Computed values

crystal	system	method	remark	result
double Se vacancy on adjacent sites of the same plane in free-standing monolayer 1T-ZrSe2	-	HSE06	the spin is unsure; a carrier spreads over the cell; such sites, shapes and spins missed their lab check	net spin moment (charge +2) 2 μB; net spin moment (charge +1) 3 μB
pseudomorphic platinum on silver (100)	-	PBEsol	the same calculation in r2SCAN+rVV10 missed its lab check on wetting; the program warned about an electronic state	binding energy per atom of the first monolayer against free atoms (positive if bound) 5.74 eV
reaction Ru(dmbd)(CO)3* → Ru(CO)3* + dmbd* on Ru(0001) precovered with 1.3 dmbd per nm²	1.59 nm² cell, dmbd: 2,3-dimethylbutadiene	optB88-vdW//rev-vdW-DF2	the same calculation in rev-vdW-DF2 missed its lab check on clean surfaces' barriers; a lower path may have been missed; only an estimate, as no saddle converged	energy of the transition state relative to the gas-phase reactant -2.60 eV
gas-phase ion-pair formation e⁻ + 4-MeOC6H4NH2 → C7H7O⁺ (SMILES COc1cc[c]cc1) + NH2⁻ + e⁻	parent molecule: 4-methoxyaniline	B2GP-PLYP-D3(BJ)//ωB97X-D3(BJ)	not checked against measurements; a ground state's spin is unsure	thermochemical threshold energy at 0 K 11.88 eV